Computed values

Task: estimate the r2SCAN+U result for MnNd$_2$O$_6$Pd (P2$_1$/c) (remark: 4f moments left out).
Answer: maximum local magnetic moment 3.76 μ_B, magnetic polarization J 0.00 T and energy of the lowest non-ferromagnetic order relative to the ferromagnetic state -53 meV per magnetic atom

Q: What does r2SCAN give for FeGa$_4$Rh$_5$ (P4/mmm)?
A: The maximum local magnetic moment is 3.40 μ_B, the magnetic polarization J is 0.00 T, the absolute spin polarisation at the Fermi level is 0.00 % and the energy of the lowest non-ferromagnetic order relative to the ferromagnetic state is -6 meV per magnetic atom.

Task: estimate the r2SCAN result for Na3FeO3 (P21/c).
Answer: maximum local magnetic moment 3.53 μ_B, magnetic polarization J 0.00 T and energy of the lowest non-ferromagnetic order relative to the ferromagnetic state -205 meV per magnetic atom

Task: estimate the r2SCAN+U result for MgO$_3$V (Cmcm) (remark: the magnetic order is undecided).
Answer: maximum local magnetic moment 0.72 μ_B, magnetic polarization J 0.00 T and energy of the lowest non-ferromagnetic order relative to the ferromagnetic state 0.0 meV per magnetic atom

Task: estimate the r2SCAN0 result for Nb$_2$O$_6$Sc (P4$_2$/mnm).
Answer: maximum local magnetic moment 0.46 μ_B and magnetic polarization J 0.11 T

Task: estimate the r2SCAN result for LaMn$_2$P$_2$ (I4/mmm).
Answer: maximum local magnetic moment 3.48 μ_B, magnetic polarization J 0.00 T, absolute spin polarisation at the Fermi level 0.00 % and energy of the lowest non-ferromagnetic order relative to the ferromagnetic state -202 meV per magnetic atom

Q: What does r2SCAN give for Zr6GaC4 (Cmcm) (remark: the magnetic order is undecided)?
A: The maximum local magnetic moment is 0.05 μ_B, the magnetic polarization J is 0.02 T and the absolute spin polarisation at the Fermi level is 0.00 %.

Q: What does r2SCAN+U give for CaV2(PO4)2F2 (C2)?
A: The maximum local magnetic moment is 1.51 μ_B, the magnetic polarization J is 0.00 T and the energy of the lowest non-ferromagnetic order relative to the ferromagnetic state is -3 meV per magnetic atom.

Task: estimate the rev-vdW-DF2 result for La$_2$O (R$\bar{3}$m) (remark: the magnetic order is undecided).
Answer: maximum local magnetic moment 0.08 μ_B, magnetic polarization J 0.00 T and absolute spin polarisation at the Fermi level 0.00 %

Task: estimate the r2SCAN+U result for TlCrAsO6 (C2) (remark: the magnetic order is undecided).
Answer: maximum local magnetic moment 1.68 μ_B, magnetic polarization J 0.23 T and energy of the lowest non-ferromagnetic order relative to the ferromagnetic state 0.0 meV per magnetic atom

Task: estimate the r2SCAN result for CoFeMg (Imma).
Answer: maximum local magnetic moment 2.82 μ_B, magnetic polarization J 1.17 T, absolute spin polarisation at the Fermi level 45 % and energy of the lowest non-ferromagnetic order relative to the ferromagnetic state 124 meV per magnetic atom

Task: estimate the r2SCAN+rVV10 result for AuPt$_8$ (P$\bar{3}$m1) (remark: the magnetic order is undecided).
Answer: maximum local magnetic moment 0.27 μ_B, magnetic polarization J 0.15 T, absolute spin polarisation at the Fermi level 13 % and energy of the lowest non-ferromagnetic order relative to the ferromagnetic state 0.0 meV per magnetic atom